| compound | symmetry | theory | remark | highest zone-center phonon frequency [cm-1] |
|---|---|---|---|---|
| monoclinic B₂Co₂FeNi | Cm, no. 8 | PET-OMat-S (machine-learned potential) | without LO-TO splitting | 517 |